Simulation summary

When tetragonal CdMg₄O₅ [#119] is calculated with PBEsol (remark: doubtful), the unit-cell edge length c is 23.40 Å.